First-principles data

compound; space group; functional; result
cubic Hf6AuIn; Pm-3, no. 200; r2SCAN meta-GGA; "Hf 5d projected DOS at the Fermi level (states/eV per Hf atom) 1.04; Au 5d projected DOS at the Fermi level (states/eV per Au atom) 0.087; In 5s projected DOS at the Fermi level (states/eV per In atom) 0.016; In 5p projected DOS at the Fermi level (states/eV per In atom) 0.22"
cubic TiFeZn4; F-43m, no. 216; r2SCAN meta-GGA; "Ti 3d projected DOS at the Fermi level (states/eV per Ti atom) 0.79; Fe 3d projected DOS at the Fermi level (states/eV per Fe atom) 0.46; Zn 3d projected DOS at the Fermi level (states/eV per Zn atom) 0.011"
hexagonal MgMoB4; P6/mmm, no. 191; r2SCAN meta-GGA; "Mo 4d projected DOS at the Fermi level (states/eV per Mo atom) 0.50; B 2p projected DOS at the Fermi level (states/eV per B atom) 0.097"
orthorhombic Ca2CuZn; Amm2, no. 38; r2SCAN meta-GGA; "Ca 3d projected DOS at the Fermi level (states/eV per Ca atom) 0.58; Cu 3d projected DOS at the Fermi level (states/eV per Cu atom) 0.059; Zn 3d projected DOS at the Fermi level (states/eV per Zn atom) 0.006"
HgNi2S3; P-3m1; r2SCAN meta-GGA; "Hg 5d projected DOS at the Fermi level (states/eV per Hg atom) 0.010; Ni 3d projected DOS at the Fermi level (states/eV per Ni atom) 0.19; S 3p projected DOS at the Fermi level (states/eV per S atom) 0.13"
orthorhombic Mo3Cr2MnB4; Amm2, no. 38; r2SCAN meta-GGA; "Mo 4d projected DOS at the Fermi level (states/eV per Mo atom) 0.45; Cr 3d projected DOS at the Fermi level (states/eV per Cr atom) 1.01; Mn 3d projected DOS at the Fermi level (states/eV per Mn atom) 0.61; B 2p projected DOS at the Fermi level (states/eV per B atom) 0.086"
monoclinic Mg17InAl11; Cm, no. 8; r2SCAN meta-GGA; "In 5s projected DOS at the Fermi level (states/eV per In atom) 0.076; In 5p projected DOS at the Fermi level (states/eV per In atom) 0.31; Al 3p projected DOS at the Fermi level (states/eV per Al atom) 0.31"
orthorhombic Y3RuCu; Pmmn, no. 59; r2SCAN meta-GGA; "Y 4d projected DOS at the Fermi level (states/eV per Y atom) 0.98; Ru 4d projected DOS at the Fermi level (states/eV per Ru atom) 0.55; Cu 3d projected DOS at the Fermi level (states/eV per Cu atom) 0.099"
tetragonal Mn2PdPt9; P4/mmm, no. 123; r2SCAN meta-GGA; "Mn 3d projected DOS at the Fermi level (states/eV per Mn atom) 0.15; Pd 4d projected DOS at the Fermi level (states/eV per Pd atom) 0.66; Pt 5d projected DOS at the Fermi level (states/eV per Pt atom) 0.84"
rhombohedral Ba3Pd7B2; R-3m, no. 166; r2SCAN meta-GGA; "Ba 5d projected DOS at the Fermi level (states/eV per Ba atom) 0.25; Pd 4d projected DOS at the Fermi level (states/eV per Pd atom) 0.15; B 2p projected DOS at the Fermi level (states/eV per B atom) 0.41"
NiB; I41/amd; r2SCAN meta-GGA; "Ni 3d projected DOS at the Fermi level (states/eV per Ni atom) 0.85; B 2p projected DOS at the Fermi level (states/eV per B atom) 0.33"
trigonal Co2RhIr2; P-3m1, no. 164; r2SCAN meta-GGA; "Co 3d projected DOS at the Fermi level (states/eV per Co atom) 0.67; Rh 4d projected DOS at the Fermi level (states/eV per Rh atom) 1.28; Ir 5d projected DOS at the Fermi level (states/eV per Ir atom) 0.98"
tetragonal Ta2RuB2; P4/mbm, no. 127; r2SCAN meta-GGA; "Ta 5d projected DOS at the Fermi level (states/eV per Ta atom) 0.46; Ru 4d projected DOS at the Fermi level (states/eV per Ru atom) 0.55; B 2p projected DOS at the Fermi level (states/eV per B atom) 0.077"
tetragonal Sc2Rh5AuB2; P4/mbm, no. 127; r2SCAN meta-GGA; "Sc 3d projected DOS at the Fermi level (states/eV per Sc atom) 0.32; Rh 4d projected DOS at the Fermi level (states/eV per Rh atom) 0.53; Au 5d projected DOS at the Fermi level (states/eV per Au atom) 0.19; B 2p projected DOS at the Fermi level (states/eV per B atom) 0.22"
rhombohedral Ag3Al; R3, no. 146; r2SCAN meta-GGA; "Ag 4d projected DOS at the Fermi level (states/eV per Ag atom) 0.026; Al 3p projected DOS at the Fermi level (states/eV per Al atom) 0.22"
Sr2Mg12Ag7; P-6; r2SCAN meta-GGA; "Sr 4d projected DOS at the Fermi level (states/eV per Sr atom) 0.87; Ag 4d projected DOS at the Fermi level (states/eV per Ag atom) 0.028"